beta-Si<sub>3</sub>N<sub>4</sub>, oxygen–hafnium defect pair (O<sub>N</sub>–Hf<sub>Si</sub>), charge state +1, at the N site with 3 Si neighbors at 1.73 Å | r2SCAN (remark: such values missed their lab check) | initial-state Si 2p core-level binding energy shift relative to the pristine crystal for an atom 2.3 Å from the defect center 1.30 eV | initial-state Si 2p core-level binding energy shift relative to the pristine crystal for an atom 2.4 Å from the defect center 1.08 eV | initial-state N 1s core-level binding energy shift relative to the pristine crystal for an atom 2.4 Å from the defect center 0.26 eV | initial-state N 1s core-level binding energy shift relative to the pristine crystal for an atom 2.5 Å from the defect center 1.44 eV | initial-state N 1s core-level binding-energy shift relative to the perfect crystal, averaged over 2 atoms 2.6 Å from the defect center -0.01 eV | initial-state N 1s core-level binding-energy shift relative to the perfect crystal, averaged over 2 atoms 2.9 Å from the defect center 0.80 eV
diamond cubic Si [Fd-3m], antimony–platinum defect pair (Sb<sub>Si</sub>–Pt<sub>Si</sub>), net charge +1 e | r2SCAN (remark: such values missed their lab check; one k-point can split like atoms by about 0.3 eV; the frozen core may make Si's shifts 10 to 20% too large) | initial-state Si 2p core-level binding energy shift relative to the pristine crystal for an atom 4.9 Å from the defect center 0.26 eV | initial-state Si 2p core-level binding energy shift relative to the pristine crystal for an atom 5.0 Å from the defect center 0.16 eV